At the r2SCAN+rVV10 level, a surface Al atom (bonded to 6 Al, and to Cl and Ti of the adsorbate; 0.3 Å above the adsorbate-free surface's top heavy atom; one of 2 alike) beside intact adsorbed TiCl4 on bare Al(111) (coverage 0.91 per nm²) shows a shortest Al–Al bond length of 2.81 Å, a longest Al–Al bond of 2.89 Å, an aluminum–chlorine bond distance to the adsorbate of 2.30 Å and an aluminum–titanium bond distance to the adsorbate of 3.04 Å.